Computed values

MgWPt2 (P4/mmm), neutral Mg vacancy, 32-atom cell, from the pure elements by MS0 (remark: doubtful: it includes the strain energy of another functional's geometry) → formation energy 1.88 eV
Fe2CoNi3(010) surface (Cmmm), 20.9-Å-thick slab by PBEsol → net magnetic moment 1.50 μB/atom
Ca2Pd2Ag (Immm) by HSE06 → calculated band gap 0.00 eV
TiCu2Al (Fm-3m), substitutional Zn impurity at the Al site, 1/8 substitution by HSE06 → density of states within about 0.4 eV of the Fermi level 0.313 states/eV per atom